crystal; space group; system; functional; remark; result
Co adatom on suspended graphene containing a divacancy (DV); -; adsorbed state, relaxed; r2SCAN+rVV10; this method missed its lab check; perpendicular distance from the mid-plane of the sheet 0.53 Å
hydroxylated (0001) surface of α-quartz SiO₂ (geminal silanols, 9.7 OH/nm²); -; ordered monolayer of the silanetriol C11H24O3Si (O-H* + R-Si(OH)3 → O-Si(OH)2R* + H2O, R = undec-10-enyl), coverage 3.25 molecules nm⁻², 2 per surface cell; BEEF-vdW on rev-vdW-DF2 geometries; "not checked against measurements; the silanes aren't cross-linked; includes a rearrangement of the surface"; SAM formation energy per molecule vs the unfunctionalized surface and gas-phase precursor (negative if exothermic) -0.84 eV
a-In–Ga–Zn–O with cation ratio In:Ga:Zn = 10:1:1; -; "O atom (bonded to 2 In and 1 Ga; 3.03 Å from the defect) at an O vacancy holding one H (charge -1; as H on metal; the missing O was bonded to 3 In and 1 Zn; nearest metals In at 1.7 Å, In at 2.0 Å, In at 2.3 Å, In at 3.5 Å and In at 3.9 Å)"; r²SCAN; "not checked against measurements; a learned potential made the glass; it may ionize in a larger cell; metals trap two of the electrons, and in HSE06 such forms are almost never as stable as charge +1; without the cell's charged background, about 0.2 eV higher per unit of positive charge; with the core hole its sign may differ"; "initial-state O 1s core-level shift (CLS) from the mean O binding energy in the defect-free film 0.03 eV; O 1s BE shift (initial state only, same atom, defective minus pristine) 0.16 eV"
bare Re(0001); -; reaction MoCl5 → MoCl4* + Cl* (dissociative adsorption), 1.05 nm² cell; RPBE//r2SCAN+rVV10; not checked against measurements; "adsorption energy prior to reaction, negative for binding -2.83 eV; E(product) − E(separated reactants) -2.79 eV; reaction energy relative to the separated reactants, product at the best site found -3.39 eV"
a-In–Ga–Zn–O with cation ratio In:Ga:Zn = 1:3:2; -; "metal with a share of the trapped electrons at interstitial H (charge -1; with two electrons trapped on metals)"; r²SCAN; "such values missed their lab check; a learned potential made the glass; some sites include a lasting rearrangement of the glass; most sites are probably less stable than at charge +1"; "maximum absolute ⁷¹Ga quadrupolar coupling constant C_Q among 15 sites where that atom is Ga 31.9 MHz; 1σ scatter in the magnitude of C_Q(⁷¹Ga) over 15 sites occupied by Ga 6.3 MHz"
TiN(001)/a-ZrO₂/TiN(001) stack with 5.2 extra O atoms per nm²; -; "O atom (bonded to 1 Ti at 1.77 Å and 1 Zr at 2.01 Å with an angle of 137°; 2.0 Å into the amorphous ZrO2 from the electrode's outer plane) in a stack"; LAK ΔSCF on r2SCAN geometries; "atoms' shifts narrowly missed their lab check; one small model of the interface; the shift's zero is unsure by a few tenths of an eV"; O 1s peak shift toward higher binding energy from the average position in a-ZrO₂ at 3 to 5.5 Å from the metal surface -0.25 eV
low-density amorphous InGaZnO₄ (4.75 g/cm³); -; "O atom (neighbours Ga at 1.80 Å (which has 3 O), Ga at 1.86 Å (4 O), Zn at 2.01 Å (4 O); 2.18 Å from the defect) at an O vacancy (charge +2; the missing O was bonded to 1 In, 1 Ga and 1 Zn; nearest metals Zn at 1.9 Å, In at 2.2 Å, Ga at 2.5 Å, Ga at 3.2 Å and Ga at 3.3 Å), broadening = 1 eV, energy calibrated to expt. ZnO peak"; LAK with a full core hole on r2SCAN geometries; "not checked against measurements; a learned potential made the glass"; "absolute height of the 1st of 2 peaks in the oxygen K-edge absorption spectrum 1.13 Mb; σ_abs at O K-edge peak 2 of 2 0.93 Mb"
the gas-phase dissociation N2H → NH + N; -; parent molecule: diazenyl radical; r2SCAN-D4//ωB97X-D3(BJ); "not checked against measurements; the neutral has a lower form"; ΔE_diss(0 K) 5.90 eV
TiAl (titanium aluminide); P4/mmm, no. 123; free-standing wire, 0.45 nm across and running along [001],, indices of the four-atom cell, 4 atoms per repeat, as Al2Ti2; RPBE on rescaled r2SCAN geometries; -; "maximum magnetic moment per atomic site 0.95 Bohr magnetons; minimum atomic magnetic moment m_min (negative when opposite to the largest moment) -0.02 Bohr magnetons; summed site magnetic moments Σm_i per 4-atom cell 1.86 Bohr magnetons"
a-In–Ga–Zn–O with cation ratio In:Ga:Zn = 2:2:1; -; O atom (bonded to 2 In and 1 Ga at 1.82 to 2.11 Å), defect-free, melt-quenched sample 3; LAK on r2SCAN geometries; "such values missed their lab check; a learned potential made the glass"; electric quadrupole coupling constant C_Q of the O-17 nucleus 4.67 MHz
the reaction Mo(CH3C(CH2)(CH3)N)* → Mo* + CH3C(CH2)(CH3)N* on Mo/N-terminated β-Mo2N(001); -; -; r2SCAN+rVV10//rev-vdW-DF2; this method puts whole depositions too far uphill; reaction energy for separately adsorbed reactants and products 0.43 eV
gas-phase reaction ZrCl4(NCMe) → ZrCl4 + MeCN; -; NCMe: acetonitrile; ωB97M(2)//PBE0-D3(BJ); not checked against measurements; bond dissociation enthalpy at 298 K 68.1 kJ/mol